DFT results

tetragonal RbMg4Sb3 (space group P4/mmm)
functional: r²SCAN+rVV10 shifted to the HSE06 gap
computed optical absorption onset relative to E_g: 1.08 eV
direct absorption edge (α = 10 μm⁻¹): 2.81 eV
absorption coefficient at 589 nm from direct transitions: 0.72 per μm
photovoltaic efficiency limit of a 0.5 μm film from direct optical transitions: 13.5 %

monoclinic C5H8O5 (space group C2)
functional: r²SCAN+rVV10
C11: 25.0 GPa
C12: 11.1 GPa
C13: 17.5 GPa
C22: 18.6 GPa
C23: 9.3 GPa
C33: 35.4 GPa